With r²SCAN+rVV10//rev-vdW-DF2, we obtain for cyclo[C(CHO)CHCHCHCH]* + * → cyclo[C(CO)CHCHCHCH]* + H* over Ir(100) (remark: not checked against measurements) a reaction energy at infinite separation of the adsorbed species of -0.20 eV.
With r²SCAN with half a core hole, we obtain for an O atom (neighbours Zn at 1.90 Å (which has 4 O), Zn at 1.93 Å (4 O), In at 2.11 Å (6 O)) in a-In–Ga–Zn–O with cation ratio In:Ga:Zn = 2:1:3 (defect-free, quenched sample 4, 1 eV broadening, energy scale calibrated to ZnO's measured peak) (remark: such values missed their lab check; a learned potential made the glass) an E<sub>onset</sub> (O K-edge, σ = 0.25 Mb) of 531.77 eV, a centre of gravity of the oxygen K-edge X-ray absorption spectrum over 528–548 eV of 538.58 eV, an O K-edge XAS peak position (1st of 3 peaks) of 534.4 eV, an E<sub>peak</sub> (O K-edge XAS, 2nd of 3 peaks) of 537.0 eV and a position of the 3rd of 3 oxygen K-edge X-ray absorption peaks of 545.5 eV.
With PBE0-D3(BJ)//ωB97X-D3(BJ), we obtain for the gas-phase dissociative ionization e⁻ + AlMe(NMe2) → AlMe + NMe2⁺ (rearranged) + 2 e⁻ (remark: not checked against measurements) a thermochemical threshold at 0 K of 8.29 eV.
Calculations on Ru(PF<sub>3</sub>)<sub>4</sub>(ads) → Ru(PF<sub>3</sub>)<sub>3</sub>(ads) + PF<sub>3</sub>(ads) on mixed-terminated (Al/Ru) RuAl(110) with optB88-vdW//rev-vdW-DF2 (remark: the same calculation in rev-vdW-DF2 missed its lab check) yield an intrinsic activation energy of the surface step, from the adsorbed reactant of 0.42 eV.
Calculations on a Zn atom (bonded to 4 O; 3.15 Å from the defect) at two interstitial H from a split H2 (charge 0; as one H on metal and a hydroxyl; the metals nearest to either H are Zn at 1.6 Å, Zn at 1.7 Å, Zn at 2.5 Å, Zn at 2.5 Å and In at 2.7 Å) in amorphous indium-zinc oxide (1:3 In:Zn) with r2SCAN (remark: not checked against measurements; a learned potential made the glass; includes a lasting rearrangement of the glass; with the core hole its sign may differ) yield an initial-state Zn 1s core-level shift (CLS) from the mean Zn binding energy in the defect-free film of 0.07 eV and an initial-state chemical shift of the Zn 1s XPS binding energy from the same atom's defect-free value of 0.23 eV.
Calculations on an isolated Bi adatom on Nb(110) with PBEsol (remark: the same calculation in r2SCAN+rVV10 missed its lab check on barriers) yield a ΔE<sub>hop</sub>, easy direction of 0.328 eV.
With r²SCAN on r²SCAN+rVV10 geometries, we obtain for a C atom (in C4H12NSi; bonded to 2 H, N and C; one of 2 alike) of reacted SiH2(NEt2)2 (split into C4H12NSi (on Si) and C4H10N (on Si)) on bare (100)-oriented silicon surface with asymmetric dimers in a primitive (2×2) pattern (coverage 0.42 per nm²) (remark: other products may be lower) an initial-state Bader charge of C (no core hole) of 0.26 e, a final-state partial charge on C from Bader analysis, including the charge of the core hole of -0.82 e, a Bader electron gain ΔN of the adsorbate in response to core ionization (overestimates the transferred charge) of 0.36 and a range of initial-state C 1s core-level shifts among like atoms (max − min) of 0.24 eV.
Calculations on chlorine incorporated in place of oxygen in an amorphous In-Ga-O network (In-to-Ga ratio of 1 to 2) (at an O site originally bonded to Ga at 1.88 Å, Ga at 1.94 Å, Ga at 2.03 Å, Ga at 2.07 Å, Fermi level at the conduction band minimum, against ½Cl2 and ½O2) with HSE06 (remark: a learned potential made the glass; not checked against measurements; one site in one model; includes a lasting rearrangement of the glass) yield a formation energy in charge state +1 of 3.02 eV.
Calculations on the etch step (*N)2(*NH)SiCl + H2O(g) → (*N)(*NH)SiCl(OH) + *NH (H2O breaking the Si-N back bond (to *N)) on β-Si<sub>3</sub>N<sub>4</sub>(0001) slab covered with 6.0 Cl/nm² and 6.0 NH/nm² (1.50 nm² cell) with r²SCAN+rVV10 yield a newly formed Si–O bond distance in the product state of 1.66 Å and a newly formed N–H bond distance in the product state of 1.02 Å.
Calculations on Zn_Ga at the Ga core of the Lomer edge dislocation in gallium phosphide (GaP) (F-43m, no. 216) (Burgers vector 1/2⟨110⟩, line along ⟨110⟩, glide plane (001), core structure: 5/7 ring, one defect per 15.4 Å of line) with dielectric-dependent r²SCAN hybrid on r²SCAN geometries (remark: the same calculation in r2SCAN missed its lab check in Si; may be much too strong, as the cell's other dislocations add to the shear; includes the potential of a charged line, which depends on the cell; the crystal between the cell's cores is strongly sheared) yield a defect–dislocation binding energy for q = -1, positive for attraction of 0.06 eV.
With rev-vdW-DF2, we obtain for an ordered monolayer of the silanetriol C12H28O3Si (O-H* + R-Si(OH)3 → O-Si(OH)2R* + H2O, R = dodecyl) on hydroxylated monoclinic ZrO<sub>2</sub>(-111) at a bridging-OH density of 4.5 nm⁻² (4.51 molecules per nm², 2 per cell) (remark: this kind of calculation missed its lab check; such tilts were far too large; the silanes aren't cross-linked; includes a rearrangement of the surface) an average tail tilt angle from the surface normal of 39 degrees.
Calculations on a freestanding [100]-oriented nanowire, 0.96 nm in diameter, of Os-Al compound OsAl (Pm-3m, no. 221) (16 atoms per repeat, as Al8Os8) with r2SCAN (remark: partly reconstructed from the ideal cut) yield an average bond length change upon relaxation from the ideal cut of 1.4 % and a maximum wire width measured from nucleus to nucleus of 8.3 Å.
Calculations on the aqueous cleavage of the Sn-O bond of SnF3-OSi(OH)3 (a cluster model of a silicate of Sn) by HF2⁻ (3 further explicit waters, etchant at 1 mol/L, a path on which the metal first binds the new group) with LC-ωPBE-D3(BJ)/SMD//B3LYP-D4 (remark: this method missed its lab check; includes the metal's uptake of water; the metal may hold too few waters; forms with a further bridge, which can be much lower, were left out) yield a Gibbs energy ΔG at 25 °C of the third intermediate referenced to the separated reactants (uncleaved bond, new ligand other than water at the metal centre) of -151.6 kJ/mol, a ΔG(TS4) vs. separated reactants (Sn–O cleavage, 25 °C) of -95.4 kJ/mol and a free energy of the product complex with respect to the isolated reactants at 25 °C of -160.6 kJ/mol.
Calculations on a parallel bilayer of GaSe-type GaTe in AbbA BccB stacking (sites lettered from the bottom, anions in capitals) with optB86b-vdW (remark: not checked against measurements; sensitive to the choice of valence shells) yield an interlayer spacing d (between the facing atomic planes) of 3.400 Å.
With HSE06 ΔSCF on r²SCAN+rVV10 geometries, we obtain for a Cl atom (in Cl2Ti; bonded to Ti, and to 2 Zn of the surface) of the adsorbed product of the step TiCl3* → TiCl2* + Cl* (earlier: TiCl4 dissociates at its bond to Cl) on clean (10-10) surface of wurtzite ZnO (coverage 0.75 per nm²) (remark: not checked against measurements; the product may have lower forms) an E<sub>B</sub>(Cl 2p3/2) − E<sub>B</sub>(Cl 2p3/2, Cl bonded to Ti in TiCl<sub>4</sub> gas) of -1.40 eV.
With rev-vdW-DF2, we obtain for the reaction MoH2Cp2(g) + 13/2 H2(g) + NH3(g) → MoN(s) + 2 C2H2(g) + 6 CH4(g) (remark: this method missed its lab check, putting depositions too far uphill) a reaction energy (electronic) of -3.08 eV, a free energy change of the reaction at 200 °C, 1 bar of each gas of -2.58 eV, a free energy change of the reaction at 300 °C, 1 bar of each gas of -2.65 eV and a free energy change of the reaction at 400 °C, 1 bar of each gas of -2.70 eV.